Simulation summary

Calculations on a potassium bismuth disulfide(11-20) slab [R-3m] (6.2 Å film) with WC yield an electron affinity (EA) of 3.34 eV.
With SevenNet-0 (machine-learned potential), we obtain for ordered Mg₀.₂₅Cd₀.₇₅S [P2₁/m] a formation energy from the elements of -0.73 eV/atom.
Calculations on a v(Zr)⁰ center in a sheet of yttrium zirconium chloride YZrCl₂ (36-atom cell, from the pure elements) with GGA-PBE yield a formation enthalpy of 2.49 eV.
Calculations on a scheelite zirconium orthogermanate(001) slab (5.3 Å film) with HSE06@PBE yield an electron affinity (EA) of 3.10 eV.